First-principles data

SrBaLi2AsP (space group P3m1); r2SCAN meta-GGA; VB1–VB2 splitting: 0.00 eV
GaAg2SrGe (space group Imm2); r2SCAN meta-GGA; interband part of Im ε(ω) at a photon energy of 3 eV: 13; interband part of Im ε(ω) at a photon energy of 5 eV: 5.3
ZnPt5Ge (space group P4/mmm); r2SCAN meta-GGA (remark: metallic, and in good metals electrons carry most of the heat); B/G ratio: 2.91; longitudinal wave speed cL: 4.30 km/s; shear-wave speed cs: 2.09 km/s; average sound velocity: 2.35 km/s; Debye temperature TD: 280 K; amorphous limit of the lattice thermal conductivity: 0.75 W/(m K)
BaSi7P10 (space group P1); r2SCAN meta-GGA; mean Bader atomic volume of barium: 27.4 Å³; mean Bader atomic volume of silicon: 8.9 Å³; mean Bader atomic volume of phosphorus: 28.2 Å³
Nb2Ta2C3 (space group C2/m); r2SCAN meta-GGA; resistivity–mean free path product along the worst axis: 15.6 ×10⁻¹⁶ Ω m²
SnAu2Y2 (space group P42/mnm); r2SCAN meta-GGA; average Bader charge of Y: 1.76 e; average Bader charge of Au: -1.51 e; average Bader charge of Sn: -0.50 e
rutile osmium(IV) oxide; r2SCAN meta-GGA; Vzz(O): -2.26 ×10²¹ V/m²; electric field gradient asymmetry η at the oxygen nucleus: 0.41; absolute value of eQV_zz/h at the oxygen nucleus: 1.40 MHz; max. NQR freq. (O): 0.407 MHz
Co2FeLa (space group R-3m); r2SCAN meta-GGA; bulk modulus K: 85 GPa
Ga6Cu3Co (space group P3m1); r2SCAN meta-GGA; resistivity–mean free path product along the worst axis: 41.7 ×10⁻¹⁶ Ω m²
HfPo (space group P63/mmc); r2SCAN meta-GGA; free-carrier plasma energy without interband screening: 2.95 eV; minimum unscreened ħω_p over polarizations: 2.86 eV; ħω of the lowest plasmon: 18.27 eV; solar-weighted absorptance of an optically thick sample: 44 %; visible light transmittance of a 10 nm film: 21 %; bandwidth of hyperbolic dispersion: 0.00 eV
TlPd5Te (space group P4/mmm); r2SCAN meta-GGA; formation enthalpy: -0.29 eV per atom
AuCa2Ge3 (space group Fmmm); r2SCAN meta-GGA; dNN(Ge–Ge): 2.42 Å; first-neighbor distance r(Au–Ge): 2.47 Å; first-neighbor distance r(Ca–Ge): 3.25 Å; first-neighbor distance r(Ca–Au): 3.28 Å
Sr2SnS4 (space group P21/m); HSE06 hybrid DFT; computed Eg: 3.14 eV
3R-copper indium oxide; r2SCAN meta-GGA; absolute value of eQV_zz/h at the indium nucleus: 145 MHz; max. NQR freq. (In): 24.2 MHz; Vzz(O): 1.51 ×10²¹ V/m²; electric field gradient asymmetry η at the oxygen nucleus: 0.00; absolute value of eQV_zz/h at the oxygen nucleus: 0.936 MHz; max. NQR freq. (O): 0.281 MHz
W2TaSe4S2 (space group R3m); HSE06 hybrid DFT; computed Eg: 0.00 eV
InRh2Ba2 (space group C2/c); r2SCAN meta-GGA; average Bader charge of Ba: 1.11 e; average Bader charge of Rh: -1.08 e; average Bader charge of In: -0.05 e